crystal; space group; theory; DP constant for holes [eV]
CdZn4Te5; P3m1; strained cells' levels (r²SCAN, without spin-orbit coupling); 3.1